Computed values

formula	system	functional	remark	result
HfO2(-111) (monoclinic, hydroxylated, 2.3 terminal OH nm⁻² + 2.3 bridging OH nm⁻²)	C atom (in C9H24HfN3; bonded to 2 H, N and C; one of 3 alike) of the adsorbed product of the step O-H* + Hf(NEtMe)4 → O-Hf(NEtMe)3* + HNEtMe, coverage 0.76 per nm²	r2SCAN on r2SCAN+rVV10 geometries	the product may have lower forms	net Bader charge of the carbon atom in the ground state 0.34 e; q_Bader(C) with the core hole (hole charge included) -0.74 e; gain in QTAIM electron population of the adsorbate due to the core hole (exaggerates the charge transfer) 0.15; difference between the highest and lowest initial-state C 1s shifts of like atoms 0.19 eV
beta-N4Si3	C_{i}, charge +4, atom: C with 3 N at 1.33 to 1.38 Å and 2 Si at 2.16 Å, part of the defect	DFT-r2SCAN	-	net Bader charge on C in the ground state 1.52 e